Calculated properties

1T-ZrTe2 [P-3m1], Re substituting for Zr, 1 in 9 by r2SCAN+rVV10 (remark: doubtful) → total magnetic moment per cell 2.242 μ_B
Ruddlesden–Popper Sr3Ti2O7 [I4/mmm], Sb substituting for Ti, 1 in 8 by r2SCAN (remark: doubtful: the moment doesn't fit the electron count, so bands are partly filled on this k-mesh) → total magnetic moment per cell 0.556 μ_B, maximum atom-resolved spin moment 0.099 μ_B
Al6 Ga1 N8 Y1 [P-42m, #111], neutral v_{Al} defect (site 1 of 3), cell size N_atoms = 32 by r2SCAN+D3(BJ)-ATM (remark: doubtful: the cell, or its vacuum, may be too small for this result) → total magnetic moment per cell 1 μ_B, maximum atom-resolved spin moment 0.356 μ_B
Ca1 Co6 Sb4 [P-6m2, #187], Ge_{Sb} defect (9-fold site), substituted fraction x = 1/12 by r2SCAN (remark: doubtful) → total magnetic moment per cell 14.55 μ_B, maximum atom-resolved spin moment 0.971 μ_B
RaO [Fm-3m], La substituting for Ra, 1 in 16 by r2SCAN (remark: doubtful: the moment doesn't fit the electron count, so bands are partly filled on this k-mesh) → total magnetic moment per cell 0.774 μ_B, maximum atom-resolved spin moment 0.023 μ_B
Ca2 Mn1 O7 V1 [Cm, #8], neutral Va_{O} defect (site 5 of 5), cell size N_atoms = 33 by OFR2 → total magnetic moment per cell 8 μ_B, maximum atom-resolved spin moment 2.541 μ_B
Sr2H2BrI [P4mm], Te substituting for I, 1 in 8 by r2SCAN+D3(BJ) → total magnetic moment per cell 1 μ_B, maximum atom-resolved spin moment 0.579 μ_B
C2 Mg1 [P42/mnm, #136], Au_{Mg} defect, Au doping level: 12.5% by r2SCAN+SOC → total magnetic moment per cell 0.978 μ_B, maximum atom-resolved spin moment 0.425 μ_B, maximum on-site orbital magnetic moment (absolute value) 0.062 μ_B
Cr1 Mo2 O6 V1 [R3, #146], W_{Cr} defect, substituted fraction x = 1/4 by vdW-DF-cx (remark: doubtful) → total magnetic moment per cell 0.002 μ_B, maximum atom-resolved spin moment 0.001 μ_B
As1 Li1 Mn1 O5 [P-1, #2], neutral v_{Li} defect, cell size N_atoms = 32 by mBEEF (remark: doubtful: a reported test of magnetic order or of stability may not show what is said of it) → total magnetic moment per cell 1 μ_B
F4 Rb2 V1 [I4/mmm, #139], Cs_{Rb} defect, substituted fraction x = 1/8 by TM → total magnetic moment per cell 0.000 μ_B, maximum atom-resolved spin moment 2.629 μ_B
Al6 Co2 Cu3 Ni1 [P1, #1], Mg_{Cu} defect (site 2 of 3), substituted fraction x = 1/9 by PBEsol (remark: doubtful) → total magnetic moment per cell 0.521 μ_B
Ni5AlSe2, neutral Ni-on-Al antisite in a sheet, 32-atom cell by r2SCAN (remark: doubtful) → total magnetic moment per cell 6.033 μ_B
BaSrGa4O8 [Imm2], Sn substituting for Ga, 1 in 8 by optB88-vdW → total magnetic moment per cell 0.969 μ_B, maximum atom-resolved spin moment 0.329 μ_B
Ba1 F6 Os1 [R-3m, #166], La_{Ba} defect, substituted fraction x = 1/4 by PBEsol → total magnetic moment per cell 7 μ_B, maximum atom-resolved spin moment 1.045 μ_B
pyrite-type SiN2, Rh_{Si} defect, substituted fraction x = 1/16 by PBEsol → total magnetic moment per cell 1 μ_B, maximum atom-resolved spin moment 0.377 μ_B
thortveitite (Sc2Si2O7), Cu_{Si} defect, Cu doping level: 16.7% by SOGGA → total magnetic moment per cell 3 μ_B, maximum atom-resolved spin moment 1.039 μ_B
ordered TiPtGe0.4Si0.6 [Imm2, #44], vanadium on the Ti site (site 1 of 3), substituted fraction x = 1/10 by optPBE-vdW → total magnetic moment per cell 0.991 μ_B, maximum atom-resolved spin moment 0.960 μ_B
Cu1 F12 V2, O_{F} defect (site 6 of 6) in a sheet, O doping level: 8.33% by LDA+U → total magnetic moment per cell 2 μ_B, maximum atom-resolved spin moment 1.021 μ_B
LaSb5O12 [R-3m], Pb substituting for Sb (6-fold site), 1 in 10 by AM05 → total magnetic moment per cell 0.964 μ_B, maximum atom-resolved spin moment 0.074 μ_B
C3N [Cmmm], neutral C-on-N antisite, 32-atom cell by r2SCAN+D3(BJ) (remark: doubtful: the moment doesn't fit the electron count, so bands are partly filled on this k-mesh) → total magnetic moment per cell 0.555 μ_B, maximum atom-resolved spin moment 0.105 μ_B
α-NiMoO4 [C2/m, #12], W_{Mo} defect (site 1 of 2), W doping level: 25% by PBEsol → total magnetic moment per cell 8 μ_B, maximum atom-resolved spin moment 1.532 μ_B
Cl6 Cs1 Sb1 [R-3, #148], neutral v_{Cs} defect, cell size N_atoms = 32 by rSCAN → total magnetic moment per cell 0.998 μ_B, maximum atom-resolved spin moment 0.042 μ_B
Cl5 Cs2 Tl1 [I4mm, #107], neutral v_{Cs} defect, cell size N_atoms = 32 by PBEsol → total magnetic moment per cell 0.952 μ_B, maximum atom-resolved spin moment 0.063 μ_B